Simulation summary

Task: estimate the r2SCAN ΔSCF result for a Zn atom (neighbours O at 1.92, 1.99 and 2.06 Å; H at 1.66 Å; nearest metal Zn at 3.21 Å; 1.66 Å from the defect) at an O vacancy holding one H (charge -1; as H on metal; the missing O was bonded to 1 In, 1 Ga and 2 Zn; nearest metals Zn at 1.9 Å, Ga at 1.9 Å, In at 2.3 Å, Zn at 2.4 Å and Ga at 3.5 Å) in InGaZnO4 (amorphous, low density, 5.53 g/cm³) (remark: not checked against measurements; a learned potential made the glass; it may ionize in a larger cell; metals trap two of the electrons, and in HSE06 such forms are almost never as stable as charge +1; without the cell's charged background, about 0.2 eV higher per unit of positive charge).
Answer: core-electron binding energy shift ΔCEBE of Zn 2p from the Zn mean in the defect-free film -0.10 eV